DFT results

Q: What does r2SCAN+U give for MgCoGaO4 (P4122)?
A: The nearest neighbours (Ga–O) is 1.85 Å, the nearest neighbours (Co–O) is 1.92 Å and the nearest neighbours (Mg–O) is 2.03 Å.

Task: estimate the r2SCAN result for BaAl2Si2 (Cmcm).
Answer: elastic constant (C11) 115 GPa, elastic constant (C12) 29.8 GPa, elastic constant (C13) 42.9 GPa, elastic constant (C22) 119 GPa, elastic constant (C23) 32.8 GPa and elastic constant (C33) 95.4 GPa

Q: What does r2SCAN give for VMn2Ga5 (I4/mmm)?
A: The states at the Fermi level is 0.41 per eV per atom.

Task: estimate the r2SCAN result for EuSnTeO6 (P312).
Answer: states at the Fermi level per eV per atom of its element (Eu 5d) 0.007, states at the Fermi level per eV per atom of its element (Eu 4f) 2.76, states at the Fermi level per eV per atom of its element (Sn 5s) 0.021, states at the Fermi level per eV per atom of its element (Sn 5p) 0.002, states at the Fermi level per eV per atom of its element (Te 5s) 0.054 and states at the Fermi level per eV per atom of its element (Te 5p) 0.002

Q: What does r2SCAN give for ScV2 (I4/mmm)?
A: The states at the Fermi level per eV per atom of its element (Sc 3d) is 0.79 and the states at the Fermi level per eV per atom of its element (V 3d) is 1.13.

Task: estimate the r2SCAN result for ZrNi4Al (F-43m).
Answer: mean Bader charge (Zr) 1.57 e, mean Bader charge (Ni) -0.65 e and mean Bader charge (Al) 1.03 e

Q: What does r2SCAN+rVV10 give for NaH2PO2 (C2/m)?
A: The energy above hull is 79 meV/atom, the cohesive energy is 3.91 eV/atom and the density is 1.73 g/cm³.

Task: estimate the r2SCAN+U result for Na2AgCrCl6 (P21/c).
Answer: magnetisation 0.16 T

Q: What does r2SCAN give for Ho4RhIn (F-43m)?
A: The states at the Fermi level is 0.46 per eV per atom.

Q: What does r2SCAN give for Sc4AgZn3 (P4/mmm) (remark: metallic, and in good metals electrons carry most of the heat)?
A: The bulk over shear modulus is 1.86, the longitudinal sound speed is 5.19 km/s, the transverse sound speed is 2.90 km/s, the mean sound speed is 3.23 km/s, the Debye temperature is 362 K and the minimum lattice thermal conductivity is 0.86 W/(m K).

Task: estimate the r2SCAN+rVV10 result for SnOF2 (Pca21).
Answer: theoretical band gap 2.99 eV

Task: estimate the HSE06 result for ScCmO4 (P4/mmm).
Answer: theoretical gap of one spin 4.83 eV

Task: estimate the r2SCAN+rVV10 result for C11H14N2OS (P-1).
Answer: mean Bader basin volume (C) 9.3 Å³, mean Bader basin volume (H) 6.0 Å³, mean Bader basin volume (O) 17.5 Å³, mean Bader basin volume (N) 13.1 Å³ and mean Bader basin volume (S) 31.2 Å³

Task: estimate the r2SCAN+U result for AgCu2TeO6 (C2/c).
Answer: volume 13.6 Å³ per atom

Q: What does r2SCAN give for Si5O(PO4)6 (R-3)?
A: The shear modulus is 71.3 GPa, the Young's modulus is 169 GPa, the Poisson ratio is 0.18, the density is 2.79 g/cm³, the hydrostatic bulk modulus is 85.5 GPa and the universal anisotropy index is 0.24.

Q: What does r2SCAN+rVV10 give for AgNbTe2 (Cm)?
A: The colour CIELAB (L*) is 69, the colour CIELAB (a*) is 0.00, the colour CIELAB (b*) is -2 and the colour CIELAB (C*) is 2.